| formula | symmetry | system | theory | remark | axial ¹⁰⁵Pd hyperfine coupling b (A∥ = a + 2b) [MHz] |
|---|---|---|---|---|---|
| MgO | Fm-3m | Pd on Mg's site, charge 0, spin 1, about Oh symmetry, nucleus: Pd with 6 O at 2.20 Å, part of the defect and with the most spin | HSE06 | transition-metal guests' couplings missed their lab check; the orbital term is left out, and may be large | 0.00 |